First-principles data

Within r2SCAN+rVV10, the IrTe2/single-layer MoTe2 contact is found to have a spacing of 3.497 Å, a work function of the contact of 5.130 eV and a change of vacuum level on adding the sheet of -0.530 eV.

Within r2SCAN+rVV10, the TiSe2/single-layer MoSSe (S side down) contact is found to have a unrelaxed work of separation of 0.279 J/m², a spacing of 3.36 Å, a work function of the contact of 5.519 eV and a change of vacuum level on adding the sheet of -0.802 eV.

P41212 SiO2(100) on Pm-3m NiAl(110) was studied in r2SCAN+rVV10 (remark: this method missed its lab check), where its static permittivity of the film along the normal equals 4.11.

Te3SeO8(001) on a ZrMo2O8(001) substrate was studied in r2SCAN+rVV10 with HSE06 band edges, where its valence offset (film less substrate) equals 1.09 eV and its conduction offset (film less substrate) equals 0.67 eV.

α-FeSi2 on Si(001), with segregated As was studied in r2SCAN meta-GGA, where its interface energy equals 1.15 J/m².

Within r2SCAN+rVV10 with HSE06 band edges, F-43m CdS(110) on P212121 BaSiO3(001) is found to have a valence offset (film less substrate) of 1.50 eV and a conduction offset (film less substrate) of -2.85 eV.

Hf3Si2(100) grown on LaVO4(001) was studied in r2SCAN+rVV10 (remark: this method failed a lab check: work of separation), where its work of separation equals 2.36 J/m².

a MoSeS/MoS2 heterobilayer was studied in r2SCAN+rVV10, where its binding energy equals 17.57 meV/Å², its spacing equals 3.392 Å and its interface dipole equals 0.006 eV.

a NbAs(101) contact to BaZnO2(10-10) was studied in r2SCAN+rVV10 with HSE06 band edges (remark: this method failed a lab check: a barrier's change between two metals on one substrate), where its electron barrier equals 0.65 eV and its hole barrier equals 3.33 eV.

Within r2SCAN with HSE06 band edges, a Ni2Ga3 contact on O-terminated diamond(001) (remark: this method failed its lab check) is found to have an electron barrier of 3.29 eV and a hole barrier of 2.01 eV.

Fm-3m YB12(110) on C2/c Nb2O5(100) was studied in r2SCAN+rVV10, where its shortest distance across equals 1.40 Å and its interface dipole equals -1.60 eV.

a TiSi2(001) (Fddd) contact to rhombohedral InSe(0001) was studied in r2SCAN+rVV10 with HSE06 band edges (remark: this method failed a lab check: a barrier's change between two metals on one substrate), where its electron barrier equals -0.16 eV and its hole barrier equals 1.28 eV.

Within r2SCAN meta-GGA, a ScCu contact on SiGe(110) is found to have an interface energy of -0.99 J/m².

Within HSE06 + spin-orbit coupling, the AlGaN (Al content 75%)–AlGaN (Al content 12.5%) heterointerface grown on AlN(0001) is found to have an electron barrier from the first layer into the second of -0.812 eV, a calculated first layer's gap of 5.042 eV and a calculated second layer's gap of 3.584 eV.

CuPd(110) bonded to WB(110) was studied in r2SCAN+rVV10, where its work of separation equals 3.37 J/m², its work of adhesion (at most twice the metal's surface energy) equals 3.37 J/m², its contact angle equals 43 degrees and its spacing equals 1.67 Å.

monoclinic Al2O3(100) grown on single-layer WSe2 was studied in r2SCAN+rVV10 (remark: an idealized interface; this method failed its lab check), where its inverse interface capacitance with relaxed ions equals 8.3 m²/F and its added equivalent oxide thickness with relaxed ions equals 2.9 Å.

a ZrGa2 contact on α-Ga2O3(0001) was studied in r2SCAN meta-GGA, where its interface energy equals -0.57 J/m².

Within r2SCAN+rVV10 with HSE06 band edges, ZrOS(110) on an Y3Al5O12(110) substrate is found to have a valence offset (film less substrate) of 1.49 eV and a conduction offset (film less substrate) of -1.28 eV.

TiN on diamond(110) was studied in r2SCAN meta-GGA, where its interface energy equals 3.72 J/m².

Within r2SCAN meta-GGA, largely disordered Ir3Lu on amorphous ZrO2 (remark: a learned potential made the glass; this method failed its lab check) is found to have an effective work function of 4.364 eV.

Within dielectric-dependent PBE0, the 3C-SiC–Ti0.9Sn0.1O2 interface (remark: a learned potential made the glass; this method failed its lab check) is found to have a calculated insulator gap of 4.691 eV.

Within r2SCAN+rVV10 with HSE06 band edges, a Fe(100) contact to CaAl4O7(100) (remark: this method failed a lab check: a barrier's change between two metals on one substrate) is found to have an electron barrier of 1.46 eV and a hole barrier of 4.41 eV.

a LaPt2 contact on Ge(111) was studied in r2SCAN meta-GGA, where its interface energy equals 0.12 J/m².

Within r2SCAN+rVV10, Rb2PtS2(001) grown on Rh2O3(100) is found to have a work of separation of 1.13 J/m², a shortest distance across of 2.36 Å and an interface dipole of -4.38 eV.